crystal; symmetry; system; functional; result
ordered Hf0.5Ti0.5B; Pmc21; -1% uniaxial strain along [100]; PBEsol; "longest B bond length in the first coordination shell 1.820 Å; average transverse strain 0.162 %"
GaB2As3; Imm2; -; PBE; longest B bond length in the first coordination shell 2.150 Å
Ru3AuAlB7; Pm; -1% biaxial strain in the (001) plane; PBEsol; "longest B bond length in the first coordination shell 2.196 Å; strain perpendicular to the (001) plane 2.378 %"
InB7P8; Pmm2; at 6 GPa; r2SCAN+D3(BJ); "longest B bond length in the first coordination shell 1.929 Å; volume change -12.59 %"
AlB2N3; Cm; +2% uniaxial strain along [001]; PBE; "longest B bond length in the first coordination shell 1.493 Å; average transverse strain -0.742 %"
MoCo2B4; Immm; -2% uniaxial strain along [001]; PBE; "longest B bond length in the first coordination shell 2.049 Å; average transverse strain 0.509 %"
ScBP2; Amm2; -; PBEsol; longest B bond length in the first coordination shell 1.983 Å
Co3Ni5B4; Amm2; -1% biaxial strain in the (001) plane; PBE; "longest B bond length in the first coordination shell 2.236 Å; strain perpendicular to the (001) plane 0.852 %"
β-FeB; Pnma; +2.25% uniaxial strain along [010]; PBE; "longest B bond length in the first coordination shell 1.816 Å; average transverse strain -0.870 %"
ordered In0.5Al0.5BN2; Pm; +1% biaxial strain in the (010) plane; r2SCAN; "longest B bond length in the first coordination shell 1.541 Å; strain perpendicular to the (010) plane -0.260 %"
CrMnB8; C2/m; +2.4% uniaxial strain along [100]; PBE; "longest B bond length in the first coordination shell 2.235 Å; average transverse strain -0.517 %"
SbB7N8; Cm; -0.75% uniaxial strain along [010]; PBE+D3(BJ); longest B bond length in the first coordination shell 1.466 Å
AlB5P6; Amm2; -; PBE+D3(BJ); longest B bond length in the first coordination shell 1.940 Å
Ni4B3; C2/c; -3% biaxial strain in the (100) plane; PBE; "longest B bond length in the first coordination shell 2.160 Å; strain perpendicular to the (100) plane 2.455 %"